First-principles data

Within PBEsol, the (110) surface of Ru2CoNi [Pmmm] (4.2 Å film) (remark: doubtful) is found to have a magnetic moment per atom of 0.28 Bohr magnetons per atom.

Within vdW-DF-cx, VSe2 [P-3m1] is found to have a magnetic moment per atom of 0.00 Bohr magnetons per atom.